A neutral H_i center in SrBi2O6 [P-31m, no. 162] (27-atom simulation cell, with respect to the elemental phases) was studied in WC (remark: doubtful: it includes the strain energy of another functional's geometry), where its energy of formation equals -1.26 eV. Within HSE06+D3(BJ), a neutral Se_i center in ordered MoReS3.5Se0.5 [Pm, no. 6] (24-atom simulation cell, with respect to the elemental phases) (remark: doubtful: it includes the strain energy of another functional's geometry) is found to have an energy of formation of 2.15 eV.